First-principles data

## Zr2Sn2S7 (R-3m)
r2SCAN+rVV10 results
mass per unit volume: 4.23 g/cm3
energy relative to competing phases: 52 meV per atom
cohesive energy Ec: 4.85 eV atom⁻¹
total density of states (TDOS) at EF: 0.22 per eV per atom

## 2H-AlGaN2 film 20 microns thick doped at 1.8 x 10^16 cm^-3
PBE bands corrected to HSE06 with PBE electron-phonon scattering, in energy-diffusion and device equations results
electrical breakdown voltage: 2010 V
critical breakdown field: 3.87 MV/cm